Computed values

DFT (r2SCAN) run on alpha-potassium hydrogen difluoride finished: effective mass of conduction electrons within the a–b plane = 0.58 mₑ, electron effective mass me* along the c direction = 0.58 mₑ